Calculated properties

[r²SCAN] La₂ScSnN [P4/mmm, no. 123], in the La₂YSnN lattice: product of resistivity and electron mean free path along the c direction = 13.10 10⁻¹⁶ Ω m²
[SOGGA] CsSnH₂Br [Cm, no. 8]: heat of formation = -0.5 eV/atom
[optB86b-vdW] BaLa2Se3 [P-3m1]: atomic volume = 30 Å3/atom
[MS1] Cs₂NaCdF₆ [Fm-3m, no. 225], biaxial ε_∥ = +3.6%, (001) plane: N(E) within ~0.2 eV of E_F = 0.890 states/eV per atom, energy difference ΔE with respect to the unstrained lattice = 7.002 meV/atom, average in-plane stress (tensile positive) = 1.811 GPa
[HSEsol] ordered HgS₀.₄Te₀.₆ [R3m, no. 160]: calculated E_gap = 0.0 eV
[optB88-vdW] CaZn₂In [Fm-3m, no. 225] (remark: doubtful: it includes the strain energy of another functional's geometry): heat of formation = -0.3 eV/atom
[LDA] MnAl [Pm-3m], -0.8% biaxial strain in the (110) plane: lowest Γ-point phonon frequency excluding acoustic modes (imaginary reported as negative) = 350.1 1/cm
[vdW-DF3-opt2] BaMg [Pmma, no. 51]: calculated E_gap = 0.0 eV
[r²SCAN] Zn₂SnSiP₄ [I-4, no. 82]: calculated E_gap = 1.5 eV
[r²SCAN+D3(BJ)] AgNCO [Cmcm, no. 63], biaxial ε_∥ = -1%, (100) plane: atomic volume = 15 Å3/atom
[GGA-PBEsol] MAX-phase V₂GaC, biaxial ε_∥ = +1.5%, (0001) plane: N(E) within ~0.2 eV of E_F = 0.557 states/eV per atom, energy difference ΔE with respect to the unstrained lattice = 5.374 meV/atom, average in-plane stress (tensile positive) = 4.947 GPa
[BLYP] ScTiPd4Al2 [P4/mmm]: atomic volume = 16 Å3/atom
[LDA] MoNiAl₂ [Fm-3m, no. 225], biaxial ε_∥ = +1%, (001) plane: lowest Γ-point phonon frequency excluding acoustic modes (imaginary reported as negative) = 181.5 1/cm
[SCAN] SrSn₂S₃ [P-3m1, no. 164] (remark: doubtful: it includes the strain energy of another functional's geometry): heat of formation = -1.1 eV/atom
[r²SCAN] WMoIrCo [Pmmm, no. 47], in the WMoIrPt lattice: lowest Γ-point phonon frequency excluding acoustic modes (imaginary reported as negative) = 91.33 1/cm
[r²SCAN] FePtCoNi5 [P4/mmm]: lattice constant a = 3.570 Å, c-axis lattice parameter = 7.165 Å, density = 10.97 g cm⁻³, avg. NN distance r_NN = 2.491 Å
[vdW-DF] SrLaAuIn [F-43m]: atomic volume = 31 Å3/atom
[GGA-PBEsol] HfSn2SiO8 [Cmm2]: bulk modulus = 221 GPa
[r²SCAN] SrPt2Hg3 [P6/mmm], +1.12% shear strain between [0001] and [11-20]: lowest Γ-point phonon frequency excluding acoustic modes (imaginary reported as negative) = 10.32 1/cm
[HSE06] RuSn [P63/mmc]: lowest Γ-point phonon frequency excluding acoustic modes (imaginary reported as negative) = 123.6 1/cm
[LDA] eta-AuSn₄ [Ccce, no. 68], biaxial ε_∥ = +0.8%, (010) plane: N(E) within ~0.2 eV of E_F = 0.463 states/eV per atom
[GGA-PBEsol] CaPt3Al2 [P6/mmm]: Debye temperature from elastic constants = 349.7 K
[GGA-PBEsol] Al₂NP [Pmc2₁, no. 26], biaxial ε_∥ = -1%, (010) plane (remark: without LO-TO splitting): ω_max(Γ) = 676 1/cm
[AM05] MoNi3 [Pmmn]: N(E) within ~0.2 eV of E_F = 0.787 states/eV per atom
[r²SCAN] CdTa₂O₆ [Imm2, no. 44]: static relative permittivity = 127
[WC] ordered AlAs₀.₅Sb₀.₅ [P3m1, no. 156], biaxial ε_∥ = -1.2%, (10-10) plane: calculated smallest valence-to-conduction band gap at the same k-point = 0.184 eV
[GGA-PBEsol] In2GaAl2As5 [R3m]: Debye temperature from elastic constants = 299.0 K
[MACE-MPA-0 (machine-learned potential)] NaHgSbO₄ [I-4, no. 82] (remark: doubtful: it relaxed to a cell whose proportions differ from the given one's by over 8%): bulk modulus = 31 GPa
[GGA-PBEsol] CsKH₂I₄ [I422, no. 97], under an applied pressure of 2 GPa: atomic volume = 32 Å3/atom
[r²SCAN-L] Sr4Ir4AlGaSi2 [I4mm]: N(E) within ~0.4 eV of E_F = 0.484 states/eV per atom
[LDA] SrBi2S4 [R-3m]: atomic volume = 25 Å3/atom
[MACE-MPA-0 (machine-learned potential)] ScPt₂Ga [I-4m2, no. 119]: lowest Γ-point phonon frequency excluding acoustic modes (imaginary reported as negative) = 81.01 1/cm